Simulation summary

Within PBE+D3, Ag4In2SnSb (Pmm2) (external pressure of 1.5 GPa) is found to have an atomic volume of 21 Å3/atom.